Computed values

Formula, Symmetry, Method, Crystallographic density Dx [g/cm3], Energy above the convex hull of competing phases [meV/atom], E_coh per atom [eV per atom], Electronic density of states at the Fermi level N(EF) [per eV per atom]
Pt3Te2, No. 155, r²SCAN+rVV10, 13.33, 49, 4.92, 0.30